When Ca2FeO3 (P-3m1) is calculated with r²SCAN+U, the ΔEf is -2.6 eV/atom. We ran r²SCAN+U on KNiO2 (P2_12_12_1, orthorhombic) and found that its ΔEf is -1.2 eV/atom.